Calculated properties

Hf2WIrO8 (Cmmm, No. 65), neutral oxygen vacancy defect (Vac_O) (next to 2 Hf and 1 Ir), 24-atom supercell | GGA-PBEsol | computed HOMO-LUMO energy gap ΔE_HL: 0.000 eV
AgBC4N4 (P-43m, No. 215), platinum on the silver site (Pt_Ag), site fraction 1/4 | HSE06 hybrid DFT | computed HOMO-LUMO energy gap ΔE_HL: 2.687 eV | total magnetic moment per cell: 1 μ_B | highest spin magnetic moment among all atomic sites: 0.736 μ_B
Sn5Ge4Si3 (P3m1, No. 156), bismuth on the silicon site (Bi_Si) (next to 3 Ge and 1 Sn), site fraction 1/9 | HSE06 hybrid DFT (remark: doubtful: the moment doesn't fit the electron count, so bands are partly filled on this k-mesh) | computed HOMO-LUMO energy gap ΔE_HL: 0.000 eV | total magnetic moment per cell: 0.500 μ_B | highest spin magnetic moment among all atomic sites: 0.047 μ_B
PbSnSeTe (R-3m, No. 166), phosphorus on the tellurium site (P_Te) (next to 6 Sn), site fraction 1/8 | HSE06 hybrid DFT | computed HOMO-LUMO energy gap ΔE_HL: 0.000 eV
Ga4As3Bi (Amm2, No. 38) | r2SCAN+D3(BJ) | computed HOMO-LUMO energy gap ΔE_HL: 0.000 eV
Sb4Te3 (R-3m, No. 166), tantalum on the antimony site (Ta_Sb) (6-fold site), site fraction 1/16 | r2SCAN meta-GGA | computed HOMO-LUMO energy gap ΔE_HL: 0.000 eV
MnB2TiO6 (R-3, No. 148), neutral titanium antisite on the manganese site (Ti_Mn), 40-atom supercell | GGA-PBEsol | computed HOMO-LUMO energy gap ΔE_HL: 0.000 eV
Sr2OsO6 (P-3), neutral O vacancy, 27-atom cell | HSE06 hybrid DFT | computed HOMO-LUMO energy gap ΔE_HL: 0.752 eV | total magnetic moment per cell: 2 μ_B | highest spin magnetic moment among all atomic sites: 0.624 μ_B
LiCoPO4 (C2/c), neutral P-on-Co antisite, 42-atom cell | PBEsol0 | computed HOMO-LUMO energy gap ΔE_HL: 1.190 eV | total magnetic moment per cell: 14 μ_B | highest spin magnetic moment among all atomic sites: 2.696 μ_B
hexagonal WSi2 (P6222), Rh substituting for Si, 1 in 18 | vdW-DF-cx | computed HOMO-LUMO energy gap ΔE_HL: 0.000 eV
HgSnAs2 (I-42d, No. 122), antimony on the tin site (Sb_Sn), site fraction 1/8 | HSE06 hybrid DFT | computed HOMO-LUMO energy gap ΔE_HL: 0.000 eV
GaBPSb (P3m1, No. 156), neutral antimony vacancy defect (Vac_Sb), 36-atom supercell | r2SCAN+rVV10 | computed HOMO-LUMO energy gap ΔE_HL: 0.000 eV
NiMoF6 (R-3, No. 148) | DFT-LDA | computed HOMO-LUMO energy gap ΔE_HL: 0.000 eV
InGa5As3Sb3 (Pm, No. 6), cadmium on the gallium site (Cd_Ga) (site 5 of 5), site fraction 1/10 | HSE06 hybrid DFT | computed HOMO-LUMO energy gap ΔE_HL: 0.000 eV
BaV3O8 (P2_1/m, No. 11), manganese on the vanadium site (Mn_V) (site 1 of 3), site fraction 1/12 | HSE06 hybrid DFT (remark: doubtful: the cell's symmetry or starting geometry may have kept it from a lower structure) | computed HOMO-LUMO energy gap ΔE_HL: 0.542 eV
full-Heusler ZrFe2Si, neutral zirconium vacancy defect (Vac_Zr), 32-atom supercell | GGA-PBEsol (remark: doubtful: the moment doesn't fit the electron count, so bands are partly filled on this k-mesh) | computed HOMO-LUMO energy gap ΔE_HL: 0.000 eV
AgInTe2 (I-42d, No. 122) | vdW-DF2 | computed HOMO-LUMO energy gap ΔE_HL: 0.019 eV
In2Al2BAs5 (R3m, No. 160), neutral indium vacancy defect (Vac_In) (site 1 of 2), 40-atom supercell | r2SCAN+D3(BJ)-ATM (remark: doubtful: the moment doesn't fit the electron count, so bands are partly filled on this k-mesh) | computed HOMO-LUMO energy gap ΔE_HL: 0.000 eV
Ru3Sn7 (Im-3m, No. 229) | rev-vdW-DF2 | computed HOMO-LUMO energy gap ΔE_HL: 0.000 eV
Cu3Nb2O8 (P-1, No. 2), tungsten on the niobium site (W_Nb), site fraction 1/4 | HSE06 hybrid DFT (remark: not the ground state) | computed HOMO-LUMO energy gap ΔE_HL: 0.000 eV | total magnetic moment per cell: 5 μ_B | highest spin magnetic moment among all atomic sites: 0.747 μ_B
Mg2InAl3O8 (C2/m, No. 12), cobalt on the aluminum site (Co_Al) (4-fold site), site fraction 1/6 | HSE06 hybrid DFT | computed HOMO-LUMO energy gap ΔE_HL: 2.815 eV | total magnetic moment per cell: 4 μ_B | highest spin magnetic moment among all atomic sites: 3.109 μ_B
In7PdSb8 (Cm), close pair | GGA-PBEsol | computed HOMO-LUMO energy gap ΔE_HL: 0.000 eV
LiSbS (P21/m), O substituting for S, 1 in 8 | HISS | computed HOMO-LUMO energy gap ΔE_HL: 0.000 eV
cubic perovskite BaZrO3, silicon on the oxygen site (Si_O), Si doping level: 8.33% | DD-PBE0 | computed HOMO-LUMO energy gap ΔE_HL: 1.844 eV | total magnetic moment per cell: 2 μ_B | highest spin magnetic moment among all atomic sites: 0.483 μ_B
SnGeSi6 (Pmm2, No. 25), neutral silicon vacancy defect (Vac_Si) (site 3 of 6), 32-atom supercell | DFT-LDA | computed HOMO-LUMO energy gap ΔE_HL: 0.000 eV
MgP2H10O10 (P-1, No. 2), tellurium on the phosphorus site (Te_P), site fraction 1/4 | DD-PBE0 | computed HOMO-LUMO energy gap ΔE_HL: 4.569 eV | total magnetic moment per cell: 1 μ_B | highest spin magnetic moment among all atomic sites: 0.104 μ_B
In3AlP3Sb (Pm, No. 6) | BLYP+D3 | computed HOMO-LUMO energy gap ΔE_HL: 0.027 eV
CaGe2O5 (Pbam), Sn substituting for Ca, 1 in 4 | GGA-PBEsol | computed HOMO-LUMO energy gap ΔE_HL: 0.766 eV
Cd2HgTe3 (P3m1) | SCAN | computed HOMO-LUMO energy gap ΔE_HL: 0.033 eV
LiBa2AgP2 (P-6m2, No. 187), cadmium on the lithium site (Cd_Li), site fraction 1/4 | AM05 | computed HOMO-LUMO energy gap ΔE_HL: 0.000 eV
Ga3AlN2P2 (P1, No. 1), neutral aluminum vacancy defect (Vac_Al) (4-fold site), 32-atom supercell | HSE06 hybrid DFT | computed HOMO-LUMO energy gap ΔE_HL: 0.000 eV
Ge7C (Imm2, No. 44) | HSE06 hybrid DFT | computed HOMO-LUMO energy gap ΔE_HL: 0.032 eV